Calculated properties

Crystal	Case	Functional	Remark	Log10 of the uptake rate on Pt(111) over that on SiO2 (150 °C)
bare Pt(111) versus amorphous SiO2 with 4.1 OH per nm²	initial uptake of HfCl4 after the inhibitor acetic acid (100 Pa; a layer with a one-molecule gap in each cell wherever it stays), precursor at 10 Pa	transition-state theory on r2SCAN+rVV10 (no better than guessing on published processes)	this method missed its lab check on sticking probabilities; first steps on ideal surfaces, not a film's selectivity; one patch of a glass that a learned potential made; the slab has a lower form; this approach missed its lab check on selectivity; uptake on Pt(111) is rough; uptake on SiO2 may be too low	0.0